DFT results

r2SCAN+rVV10+SOC predicts that ZnSnTe₂ (#187) has a volume of 37.3 Å³/atom.
PBE+D3(BJ) gives ReSSe (#164) (on the lattice of WSSe) a mean distance to the nearest neighbour of 2.435 Å and a mean distance from the Re site to its 6 nearest neighbours of 2.471 Å.
GGA-PBE predicts that Pb₃CuZr₅ (#193) (+1% biaxial strain in the (10-10) plane) has a lattice constant c of 6.015 Å, a density of 9.395 g/cm³, a mean distance to the nearest neighbour of 2.874 Å, a shortest distance from Pb to its first shell of neighbours of 2.983 Å, a longest distance from Pb to its first shell of neighbours of 3.749 Å and a strain normal to the (10-10) plane of -0.626 %.
GGA-PBEsol predicts that CaHF (#216) (remark: without LO-TO splitting) has a highest zone-center phonon frequency of 899 cm-1.